Computed values

| Formula | Symmetry | Case | Method | VBM depth below vacuum [eV] | experiment |
|---|---|---|---|---|---|
| CdBeSe₂ | I4̄2d | (102) facet | r2SCAN+rVV10 | 6.13 | - |
| Cu(NO₃)₂ | I4₁/a | (001) facet | r2SCAN+U+rVV10 | 7.69 | - |
| Na₃Ge₃SbSi₂O₁₄ | P321 | (101̄2) facet | r2SCAN meta-GGA | 5.87 | - |
| Zn2H2O | I-4m2 | (001) surface | r2SCAN meta-GGA | 6.41 | - |
| LiCu₃Zr₂O₆ | P6₃/mcm | (112̄0) facet | r2SCAN meta-GGA | 5.24 | - |
| Sr₂BeAs₂ | Ibam | (010) facet | r2SCAN+rVV10 | 2.94 | - |
| Cs₂Li₂CuGaS₄ | Ibam | (001) facet | r2SCAN meta-GGA | 1.82 | - |
| MgMoO4 | P-1 | (001) surface | r2SCAN meta-GGA | 7.92 | - |
| CuVMo₃S₈ | Pnma | (100) facet | r2SCAN meta-GGA | 4.76 | - |
| LiGaSiO4 | Imma | (110) surface | r2SCAN meta-GGA | 6.36 | - |
| RhTaO₄ | I4₁md | (100) facet | r2SCAN+rVV10 | 6.36 | - |
| BaSnO3 | P63/mmc | (10-10) surface | r2SCAN meta-GGA | 5.24 | BaSnO3 (Pm-3m): ionisation energy 7.01 eV |
| Al₂SiO | R3̄m | (011̄5) facet | r2SCAN meta-GGA | 4.82 | - |
| LiBa24Sb6I29 | C2/m | (100) surface | r2SCAN meta-GGA | 3.03 | - |
| Ti₂Ir₂SnTe | I4̄2d | (110) facet | r2SCAN meta-GGA | 4.34 | - |
| Sr₃FeGaO₆ | Cmcm | (010) facet | r2SCAN+U | 4.24 | - |